Simulation summary

When Fe6Co (C2/m, monoclinic) is calculated with MEAM (force field) (remark: without LO-TO splitting), the maximum zone-center phonon frequency (no LO-TO splitting) is 297 cm⁻¹. We ran MACE-MPA-0 (machine-learned potential) on rock salt SnSb (Fm-3m, cubic) (+1% strain along [001], no Poisson relaxation) (remark: without LO-TO splitting) and found that its maximum zone-center phonon frequency (no LO-TO splitting) is 58 cm⁻¹. When NaAgClBr (R3m, rhombohedral) is calculated with PBEsol, the mean atomic volume is 22.7 A^3/atom. When HfMoN2 (P-3m1, trigonal) is calculated with PBEsol, the Fermi-surface average of vF is 3.892 10⁵ m/s. When Ni2GaSb (Pmn21) (+2.4% uniaxial strain along [001], other dimensions held) is calculated with MACE-MPA-0 (machine-learned potential), the E(ε) − E(0) is 2.170 meV atom⁻¹ and the stress along the uniaxial loading direction (positive for tension) is 1.854 GPa. We ran PBEsol on Sr2Pt5Mg5 (Amm2, orthorhombic) and found that its mass per unit volume is 8.831 g cm⁻³, its ⟨dNN⟩ is 2.720 angstrom, its cell length a is 9.187 angstrom, its lattice constant b is 5.719 angstrom, its lattice parameter c is 9.106 angstrom and its avg. 1NN shell distance (Mg site) is 2.883 angstrom. When MgCuO2 (P4mm, tetragonal) is calculated with rev-vdW-DF2 (remark: doubtful), the density of states within about 0.4 eV of the Fermi energy is 0.297 states/eV per atom. We ran PBEsol on TiNb (Pmmn) and found that its mass per unit volume is 6.796 g cm⁻³, its ⟨dNN⟩ is 2.704 angstrom, its cell length a is 2.704 angstrom, its lattice constant b is 4.703 angstrom, its lattice parameter c is 5.410 angstrom and its mean distance between the niobium site and the 12 closest atoms is 2.928 angstrom. We ran bond-order (force field) on Cd2SeTe (P3m1, trigonal) ((0001)-plane biaxial strain: +2.25%) and found that its E(ε) − E(0) is 8.037 meV atom⁻¹ and its ⟨σ∥⟩ (tension positive) is 1.796 GPa. We ran PET-OMat-S+D3(BJ) (machine-learned potential) on WMoO4 (P-6m2, hexagonal) ((0001)-plane biaxial strain: -1%) and found that its mean atomic volume is 11.4 A^3/atom. We ran PBE on ScTaH2 (Pmmm, orthorhombic) and found that its density of states within about 0.2 eV of the Fermi energy is 0.381 states/eV per atom. When alpha-CsPbBr3 (+1.6% uniaxial strain parallel to [111]) is calculated with GW (G0W0 from LDA), the calculated Eg^dir is 2.690 eV.